Simulation summary

Formula, Symmetry, Method, net magnetic moment μ [μB per atom]
orthorhombic perovskite NaMnF3, -, r²SCAN+U, 0.00
La2AcPuO8, "P2/m, monoclinic", r²SCAN+U, 0.08
TiMn3Pd12, P4/mmm, r2SCAN, 0.00
Eu3P2S8, "R-3c, rhombohedral", r²SCAN+rVV10, 1.62
CsAgPuBr5, C2/c, r²SCAN+rVV10, 0.62
Rb3K3PuBr8, "R-3m, rhombohedral", r²SCAN+rVV10, 0.00
YSc2Ag, "Immm, orthorhombic", r2SCAN, 0.00
Rb2La2US6, "C2/m, monoclinic", r²SCAN+rVV10, 0.00